First-principles data

DFT (r2SCAN) gives Sc₅Ni₄Ag intermetallic in P4/mmm an interband ε2 (3 eV) of 11 and an interband ε2 (5 eV) of 8.6.

DFT (r2SCAN) gives the rhodium tin arsenide Rh₅SnAs in P4/mmm an interband ε2 (3 eV) of 13 and an interband ε2 (5 eV) of 6.8.